Calculated properties

SiSeS(20-1) slab [C2/m], outermost layer S, subsurface Se, from the bulk band edges by HSE06 -> ionization potential 6.54 eV
chalcopyrite-type ZnGeP2, Zn diffusing interstitially, ion charge: 2, path: the easiest that leads in all three directions by r²SCAN on a learned potential's paths -> Em (3D) 0.64 eV